Calculated properties

1. V4CN3 (No. 156), uniaxial strain ε = -1.5% along [11-20]: r2SCAN ⟨ε⊥⟩ 0.521 %